Calculated properties

| Formula | Symmetry | System | Theory | Result | observed |
|---|---|---|---|---|---|
| orthorhombic Al$_{2}$SiTe | Pna2$_{1}$ | - | DFT-HSE06 | theoretical band gap 1.62 eV | - |
| ilmenite-type MgSnO3 | R-3 | - | HSE06+D3 | theoretical band gap 4.76 eV | MgSnO3 (phase not stated): optical gap = 3.38 eV (film, direct allowed, spray-deposited from 1:1 Mg:Sn solution, annealed at 500 C, Tauc plot) |
| cubic zinc aluminum sulfide | Fd$\bar{3}$m | - | DFT-HSE06 | theoretical band gap 3.43 eV | band gap = 3.42 eV (spinel) |
| orthorhombic WTaAgO$_{6}$ | Ima2 | - | TASK | theoretical energy difference ΔE$_{g}$ between the smallest direct and fundamental band gaps in TASK 0.28 eV | - |
| tetragonal Al$_{2}$MgTe$_{4}$ | I$\bar{4}$ | - | r2SCAN+rVV10 | ΔE$_{f}$ -0.69 eV atom⁻¹ | - |
| monoclinic Al$_{2}$Sr$_{3}$P$_{4}$ | C2/c | wavelength: 355, thickness: 2000, diameter: 50, bias: 3, gap: HSE06, bands: semilocal | HSE06, with r2SCAN's spin-orbit correction | theoretical band gap energy E$_{g}$ of the photodiode material 1.97 eV | - |
| Bi2Se | P-3m1 | - | r2SCAN+D4 | theoretical density 8.58 g/cm3; decomposition energy ΔE$_{d}$ (compound minus competing phases) 7 meV/atom; electronic density of states at the Fermi level N(E$_{F}$) 0.05 per eV per atom | - |
| (0001)-oriented rhombohedral Y$_{8}$C$_{3}$N surface | R$\bar{3}$m | - | DFT-r2SCAN | surface energy per unit area 0.83 J m⁻² | - |
| beta-dipotassium chromate | - | spin-unpolarized | r2SCAN+U | theoretical density 2.79 g/cm3 | K2CrO4 (tarapacaite, Pnma): density = 2.74 g/cm³ (synthetic) |
| (110)-oriented monoclinic osmium digermanide surface | C2/m | - | DFT-r2SCAN | surface energy per unit area 1.41 J m⁻² | - |
| orthorhombic NbZrB$_{3}$ | Cmcm | - | DFT-r2SCAN | atomic volume 10.7 Å³/atom | - |
| Li2ZnS2 | P3m1 | (0001) surface | r2SCAN+rVV10 | surface energy per unit area 0.44 J m⁻² | - |